Simulation summary

TiFeSb (titanium iron antimonide) (space group F-43m, no. 216), (110)-oriented surface, thickness t = 4.2 Å | PBEsol | mean distance to the nearest neighbour: 2.200 Å | distance between the film's outermost nuclei: 2.541 Å | shortest distance between two atoms: 2.036 Å
epsilon-iron monosilicide (001) (space group P2_13, no. 198), thickness t = 6.6 Å | PBEsol (remark: doubtful) | mean distance to the nearest neighbour: 2.291 Å | distance between the film's outermost nuclei: 5.157 Å | shortest distance between two atoms: 2.279 Å
AuPt (space group P4/mmm), (110) surface, 5.9 Å film | PBEsol | mean distance to the nearest neighbour: 2.776 Å | distance between the film's outermost nuclei: 4.125 Å | shortest distance between two atoms: 2.724 Å
NbMoSe4 (niobium molybdenum selenide) (space group Cm, no. 8), freestanding sheet, 1L | PBE+D3(BJ) | mean distance to the nearest neighbour: 2.552 Å | height between the outermost atoms: 3.385 Å | lattice constant a: 3.361 Å | lattice constant b: 5.822 Å
BiSb5Se3Te6 (space group Cm), sheet, 2 layers | r2SCAN+rVV10 | mean distance to the nearest neighbour: 2.980 Å | height between the outermost atoms: 17.32 Å | mean spacing of the layers: 10.20 Å
cadmium(II) selenide (CdSe), thin (110)-oriented layer, around 9 angstroms thick, outermost selenium swapped out for sulfur | PBEsol | mean distance to the nearest neighbour: 2.516 Å | height between the outermost atoms: 6.522 Å | distance from a replaced site to the nearest atom of the rest of the film: 2.483 Å
KFe2As2 (potassium iron arsenide) (space group I4/mmm, no. 139), (101)-oriented surface, thickness t = 7.1 Å | PBEsol | mean distance to the nearest neighbour: 2.493 Å | distance between the film's outermost nuclei: 6.116 Å | shortest distance between two atoms: 2.266 Å
SnSiC2 (space group P63mc), (11-20) surface, 8.4 Å film | PBE | mean distance to the nearest neighbour: 1.921 Å | distance between the film's outermost nuclei: 6.943 Å | shortest distance between two atoms: 1.787 Å
InGaSbAs (11-20) (space group P3m1, no. 156), thickness t = 8.7 Å | PBE | mean distance to the nearest neighbour: 2.572 Å | distance between the film's outermost nuclei: 7.129 Å | shortest distance between two atoms: 2.449 Å
HfSn2S5Se (space group Cm, no. 8), freestanding sheet, 1L | r2SCAN+D3(BJ) | mean distance to the nearest neighbour: 2.563 Å | height between the outermost atoms: 3.120 Å | lattice constant a: 3.669 Å | lattice constant b: 19.19 Å
ditantalum pentoxide (Ta2O5) (space group Pmmn, no. 59), (010)-oriented surface, thickness t = 13.0 Å | PBEsol | mean distance to the nearest neighbour: 1.928 Å | distance between the film's outermost nuclei: 11.00 Å | shortest distance between two atoms: 1.880 Å
iron monoaluminide (FeAl) (space group Pm-3m, no. 221), (110)-oriented surface, thickness t = 4.1 Å | PBE | mean distance to the nearest neighbour: 2.571 Å | distance between the film's outermost nuclei: 2.793 Å
TiIrO4 (titanium iridium oxide) (space group P2_1/c, no. 14), (010)-oriented surface, thickness t = 4.8 Å | PBEsol | mean distance to the nearest neighbour: 1.868 Å | distance between the film's outermost nuclei: 4.013 Å | shortest distance between two atoms: 1.791 Å
SiGeO4 (space group I41md), (110) surface, 4.3 Å film | r2SCAN | mean distance to the nearest neighbour: 1.735 Å | distance between the film's outermost nuclei: 3.999 Å | shortest distance between two atoms: 1.696 Å
rhombohedral CrCl3 (space group R-3), sheet, 2 layers | r2SCAN+rVV10 | mean distance to the nearest neighbour: 2.346 Å | height between the outermost atoms: 8.438 Å | mean spacing of the layers: 5.769 Å
NiClI (space group R3m, no. 160), freestanding sheet, 1L | PBE+D3(BJ) | mean distance to the nearest neighbour: 2.533 Å | height between the outermost atoms: 2.822 Å | lattice constant a: 3.706 Å
intermetallic PtInGa (110) (space group F-43m, no. 216), thickness t = 11.1 Å | PBE | mean distance to the nearest neighbour: 2.669 Å | distance between the film's outermost nuclei: 9.271 Å | shortest distance between two atoms: 2.577 Å
L12 TiNi3 (space group Pm-3m), (111) surface, 4.1 Å film | r2SCAN | mean distance to the nearest neighbour: 2.409 Å | distance between the film's outermost nuclei: 1.973 Å | shortest distance between two atoms: 2.409 Å
intermetallic HfZrZn2 (110) (space group P4mm, no. 99), thickness t = 8.7 Å | PBE | mean distance to the nearest neighbour: 2.783 Å | distance between the film's outermost nuclei: 6.485 Å | shortest distance between two atoms: 2.633 Å
PdNiSi2 (space group Pmn21), (100) surface, 8.5 Å film | PBEsol | mean distance to the nearest neighbour: 2.295 Å | distance between the film's outermost nuclei: 6.694 Å | shortest distance between two atoms: 2.211 Å
intermetallic MgSn (100) (space group Pmmn, no. 59), thickness t = 7.1 Å | LDA | mean distance to the nearest neighbour: 2.823 Å | distance between the film's outermost nuclei: 6.119 Å | shortest distance between two atoms: 2.748 Å
vulcanite (CuTe) (space group Pmmn), sheet, 2 layers | PBE+D3(BJ) | mean distance to the nearest neighbour: 2.591 Å | height between the outermost atoms: 10.79 Å | mean spacing of the layers: 6.872 Å
molybdenum (Mo) (space group Im-3m, no. 229), (110)-oriented surface, thickness t = 19.8 Å | LDA | mean distance to the nearest neighbour: 2.659 Å | distance between the film's outermost nuclei: 17.45 Å | shortest distance between two atoms: 2.615 Å
TiCrC2 (space group R-3m), (11-20) surface, 5.9 Å film | PBEsol (remark: doubtful) | mean distance to the nearest neighbour: 1.946 Å | distance between the film's outermost nuclei: 4.496 Å | shortest distance between two atoms: 1.858 Å
Sr2ZrTiO6 (strontium zirconium titanium oxide) (space group I4/m, no. 87), (100)-oriented surface, thickness t = 11.4 Å | PBE | mean distance to the nearest neighbour: 2.059 Å | distance between the film's outermost nuclei: 10.53 Å | shortest distance between two atoms: 1.778 Å
SnSeS (110) (space group Imma, no. 74), thickness t = 13.3 Å | PBEsol | mean distance to the nearest neighbour: 2.577 Å | distance between the film's outermost nuclei: 11.39 Å | shortest distance between two atoms: 2.476 Å
WSeTe (space group P-3m1, no. 164), freestanding sheet, 3 layers thick | rVV10 | mean distance to the nearest neighbour: 2.645 Å | height between the outermost atoms: 17.29 Å | mean spacing of the layers: 6.878 Å
intermetallic Fe2Co, thin (010)-oriented layer, ~8 Å slab cut parallel to {110} of the cubic parent structure, with Al occupying the outermost Fe sites | PBEsol | mean distance to the nearest neighbour: 2.359 Å | height between the outermost atoms: 6.341 Å | distance from a replaced site to the nearest atom of the rest of the film: 2.331 Å
AuGa2, (111) film, about 14 Å thick, with Sb for the outermost Ga | PBEsol | mean distance to the nearest neighbour: 2.646 Å | height between the outermost atoms: 12.84 Å | distance from a replaced site to the nearest atom of the rest of the film: 2.764 Å
HfZrCu (space group I4mm), (100) surface, 9.5 Å film | PBEsol | mean distance to the nearest neighbour: 2.749 Å | distance between the film's outermost nuclei: 7.694 Å | shortest distance between two atoms: 2.708 Å
RuCoSi2, (100) film, about 9 Å thick, with Pd for the outermost Ru | PBE | mean distance to the nearest neighbour: 2.340 Å | height between the outermost atoms: 8.081 Å | distance from a replaced site to the nearest atom of the rest of the film: 2.383 Å
NaCl-type lanthanum monoarsenide (001), thickness t = 12.4 Å | PBE | mean distance to the nearest neighbour: 3.041 Å | distance between the film's outermost nuclei: 9.255 Å | shortest distance between two atoms: 3.007 Å